Computed values

According to an optimally tuned hybrid (PBE-based), Sc2Ti2O7 (space group Fd-3m, No. 227) has a calculated lowest direct band gap minus fundamental band gap from the optimally tuned hybrid of 0.02 eV, a tuned amount of Fock exchange in the short range of 22.8 % and a Wannier function spread (tuning orbital) of 1.14 Å². According to an optimally tuned hybrid (PBE-based, with a spin-orbit correction), Lu2O3 (space group Ia-3) has a calculated lowest direct band gap minus fundamental band gap from the optimally tuned hybrid of 0.00 eV. At the an optimally tuned hybrid (PBE-based, with a spin-orbit correction) level, beta-tellurium trioxide shows a calculated lowest direct band gap minus fundamental band gap from the optimally tuned hybrid of 0.01 eV. At the an optimally tuned hybrid (PBE-based, with a spin-orbit correction) level, chalcopyrite cadmium silicon arsenide shows a calculated lowest direct band gap minus fundamental band gap from the optimally tuned hybrid of 0.00 eV. At the an optimally tuned hybrid (PBE-based) level, M'-thulium tantalate (remark: 4f levels left out) shows a calculated lowest direct band gap minus fundamental band gap from the optimally tuned hybrid of 0.40 eV, a tuned amount of Fock exchange in the short range of 25.5 % and a Wannier function spread (tuning orbital) of 1.11 Å².